formula  symmetry  case  method  remark  result
CoCu$_{3}$  P4/mmm  (1 1 0) surface plane, t$_{film}$ = 3.5 Å  PBEsol  -  near-Fermi-level density of states (DOS, window half-width ≈ 0.2 eV) 0.666 states/eV per atom; spin polarization near the Fermi level -41.32 %; largest single-site spin moment (m$_{max}$) 1.787 Bohr magnetons
NbMnGe$_{4}$  -  slab cut parallel to the (100) plane, t$_{film}$ ≈ 8 Å, surface ∥ parent {001}_tet, Sn replacing the outermost Ge  r2SCAN  -  near-Fermi-level density of states (DOS, window half-width ≈ 0.2 eV) 0.643 states/eV per atom; spin polarization near the Fermi level -21.53 %; largest single-site spin moment (m$_{max}$) 3.216 Bohr magnetons
ordered Zr$_{0.5}$Ti$_{0.5}$Si  Pmn2$_{1}$  (1 1 0) surface plane, t$_{film}$ = 9.7 Å  LDA  -  near-Fermi-level density of states (DOS, window half-width ≈ 0.2 eV) 0.555 states/eV per atom
NiCu$_{6}$  C2/m  (1 0 0) surface plane, t$_{film}$ = 8.3 Å  PBEsol  -  near-Fermi-level density of states (DOS, window half-width ≈ 0.2 eV) 0.426 states/eV per atom
Ta$_{2}$TiC$_{3}$  P-3m1  (10-10) surface plane, t$_{film}$ = 5.4 Å  PBE  -  near-Fermi-level density of states (DOS, window half-width ≈ 0.2 eV) 0.634 states/eV per atom
RhAl$_{3}$  Pm-3m  (1 1 1) surface plane, t$_{film}$ = 13.3 Å  WC  -  near-Fermi-level density of states (DOS, window half-width ≈ 0.2 eV) 0.288 states/eV per atom
GaBi  -  slab cut parallel to the (110) plane, thickness of about 11 Å, with substitution of the outermost Bi by P  PBE+D3(BJ)  doubtful  near-Fermi-level density of states (DOS, window half-width ≈ 0.2 eV) 0.131 states/eV per atom
SnSeTe  P3m1  sheet, 2 layers  LDA  -  near-Fermi-level density of states (DOS, window half-width ≈ 0.2 eV) 0.349 states/eV per atom
NbMo  Cmmm  (1 0 0) surface plane, t$_{film}$ = 11.3 Å  PBE  -  near-Fermi-level density of states (DOS, window half-width ≈ 0.2 eV) 1.290 states/eV per atom
white tin (Sn)  -  (0 0 1) surface plane, t$_{film}$ = 12.9 Å  PBE  -  near-Fermi-level density of states (DOS, window half-width ≈ 0.2 eV) 0.555 states/eV per atom
NiSe  R3m  -  PBEsol  -  near-Fermi-level density of states (DOS, window half-width ≈ 0.2 eV) 0.519 states/eV per atom
NaHg  Cmcm  -  LDA  -  near-Fermi-level density of states (DOS, window half-width ≈ 0.2 eV) 0.392 states/eV per atom
orthorhombic PdSi  -  (0 0 1) surface plane, t$_{film}$ = 12.3 Å  PBE  -  near-Fermi-level density of states (DOS, window half-width ≈ 0.2 eV) 0.426 states/eV per atom
L10 NiFe  P4/mmm  (1 1 0) surface plane, t$_{film}$ = 7.1 Å  LDA  -  near-Fermi-level density of states (DOS, window half-width ≈ 0.2 eV) 1.164 states/eV per atom; largest single-site spin moment (m$_{max}$) 2.859 Bohr magnetons
orthorhombic PtSi  -  (1 0 0) surface plane, t$_{film}$ = 11.2 Å  PBEsol  -  near-Fermi-level density of states (DOS, window half-width ≈ 0.2 eV) 0.277 states/eV per atom
PtPdSi$_{2}$  Pmn2$_{1}$  (1 0 0) surface plane, t$_{film}$ = 10.6 Å  PBE  -  near-Fermi-level density of states (DOS, window half-width ≈ 0.2 eV) 0.332 states/eV per atom
Li$_{2}$AgAl  F-43m  (1 1 0) surface plane, t$_{film}$ = 6.6 Å  PBE+D4  -  near-Fermi-level density of states (DOS, window half-width ≈ 0.2 eV) 0.421 states/eV per atom
6R-CaSi$_{2}$  R-3m  (11-20) surface plane, t$_{film}$ = 3.9 Å  PBE  -  near-Fermi-level density of states (DOS, window half-width ≈ 0.2 eV) 0.481 states/eV per atom
orthorhombic Co$_{2}$P  -  (0 0 1) surface plane, t$_{film}$ = 13.1 Å  PBE  -  near-Fermi-level density of states (DOS, window half-width ≈ 0.2 eV) 1.196 states/eV per atom
ordered CoP$_{0.5}$As$_{0.5}$  Pmn2$_{1}$  (0 1 0) surface plane, t$_{film}$ = 10.4 Å  PBEsol  -  near-Fermi-level density of states (DOS, window half-width ≈ 0.2 eV) 0.696 states/eV per atom
MgMnGe  P4/nmm  (1 0 0) surface plane, t$_{film}$ = 3.9 Å  vdW-DF-C09  -  near-Fermi-level density of states (DOS, window half-width ≈ 0.2 eV) 0.763 states/eV per atom; spin polarization near the Fermi level -6.03 %; largest single-site spin moment (m$_{max}$) 3.380 Bohr magnetons
anti-NiAs-type NbN  -  -  r2SCAN  -  near-Fermi-level density of states (DOS, window half-width ≈ 0.2 eV) 0.301 states/eV per atom; mean Fermi speed 4.226 10⁵ m/s
PtSn  -  (10-10) film, about 7 Å thick, with In for the outermost Sn  LDA  -  near-Fermi-level density of states (DOS, window half-width ≈ 0.2 eV) 0.393 states/eV per atom
RuRh  R-3m  (11-20) surface plane, t$_{film}$ = 5.3 Å  revPBE  -  near-Fermi-level density of states (DOS, window half-width ≈ 0.2 eV) 1.518 states/eV per atom
rutile VO$_{2}$  -  -  r²SCAN+rVV10  -  near-Fermi-level density of states (DOS, window half-width ≈ 0.2 eV) 0.431 states/eV per atom; spin polarization near the Fermi level 100 %; largest single-site spin moment (m$_{max}$) 0.877 Bohr magnetons
TaNbN  P4/nmm  (1 0 0) surface plane, t$_{film}$ = 4.7 Å  LDA  -  near-Fermi-level density of states (DOS, window half-width ≈ 0.2 eV) 0.808 states/eV per atom
TiSi  -  slab cut parallel to the (010) plane, thickness of about 8 Å, with substitution of the outermost Ti by Hf  PBEsol  -  near-Fermi-level density of states (DOS, window half-width ≈ 0.2 eV) 0.706 states/eV per atom
Sb$_{2}$POCl  P4/nmm  (1 0 0) surface plane, t$_{film}$ = 5.8 Å  PBE  -  near-Fermi-level density of states (DOS, window half-width ≈ 0.2 eV) 0.188 states/eV per atom
Pt  Fm-3m  (110) surface, 4.2 Å film  LDA  -  near-Fermi-level density of states (DOS, window half-width ≈ 0.2 eV) 2.719 states/eV per atom
MgMnMo$_{2}$N$_{4}$  P-3m1  (11-20) surface plane, t$_{film}$ = 4.3 Å  PBEsol  -  near-Fermi-level density of states (DOS, window half-width ≈ 0.2 eV) 0.566 states/eV per atom; spin polarization near the Fermi level -41.33 %; largest single-site spin moment (m$_{max}$) 2.116 Bohr magnetons
C54 TiSi$_{2}$  -  (0 1 0) surface plane, t$_{film}$ = 8.2 Å  LDA  -  near-Fermi-level density of states (DOS, window half-width ≈ 0.2 eV) 0.527 states/eV per atom
MnGaGe  P4/nmm  (1 0 0) surface plane, t$_{film}$ = 7.9 Å  PBEsol  -  near-Fermi-level density of states (DOS, window half-width ≈ 0.2 eV) 0.524 states/eV per atom; spin polarization near the Fermi level -13.14 %; largest single-site spin moment (m$_{max}$) 2.915 Bohr magnetons